scandium tungsten ruthenium carbide Sc₂WRuC₃ [Cm] | DFT (r2SCAN) | volume: 12.9 Å³/atom